Computed values

When Zr2N2Te (space group No. 71) (+1% biaxial strain in the (001) plane) is calculated with hybrid DFT (HSE06), the onset of strong absorption (10 per μm) is 3.158 eV, the reflectance at 589 nm is 25.77 %, the refractive index at 589 nm is 3.060, the extinction coefficient at 589 nm is 0.068, the refractive index at 193 nm is 2.032 and the extinction coefficient at 193 nm is 1.703.

We ran DFT (LDA) on C16H10O4S10 (space group No. 2) (at 2 GPa) and found that its calculated band gap is 0.42 eV.